DFT results

| formula | symmetry | case | method | mean electron effective mass [electron masses] |
|---|---|---|---|---|
| AgCd2AlS4 | I-42m | - | HSE06 with spin-orbit coupling where it matters, over all directions | 0.22 |
| Sr3Si2As4 | C2/c | - | HSE06 with spin-orbit coupling where it matters, over all directions | 0.41 |
| cubic perovskite SrGeO3 | - | - | r²SCAN, without spin-orbit coupling, over all directions | 0.19 |
| lanthanum titanium oxide (La2TiO5) | Pnma | carriers: electrons | HSE06 with spin-orbit coupling where it matters, over all directions | 2.47 |
| ZrGeO4 | I41/a | - | r2SCAN | 1.22 |
| AgBiP2Se6 | R-3 | carriers: electrons | HSE06 with spin-orbit coupling where it matters, over all directions | 1.17 |
| potassium zinc oxide (K2Zn6O7) | P4_2/mnm | - | HSE06 with spin-orbit coupling where it matters, over all directions | 0.31 |
| chalcopyrite MgSiAs2 | I-42d | - | HSE06 with spin-orbit coupling where it matters, over all directions | 0.35 |